monoclinic Al₄P₃As (space group Cm), (010)-oriented surface, 9.8 Å thin film by PBE0@PBE => calculated E_gap 2.2 eV
monoclinic CaMgMn₃O₈ (space group Cm) by revPBE (remark: doubtful: it includes the strain energy of another functional's geometry) => formation energy per atom -2.0 eV per atom
rhombohedral Cd₃HgSe₄ (space group R3m), neutral antisite selenium on the mercury sublattice, 32-atom simulation cell, with respect to the elemental phases by PET-OMat-S (machine-learned potential) => defect formation energy 1.5 eV
GeP, tellurium substituting for phosphorus (site 1 of 3) in a sheet, sublattice concentration 1/18 by r²SCAN+D3(BJ) (remark: doubtful: it includes the strain energy of another functional's geometry) => ΔE_sub 1.1 eV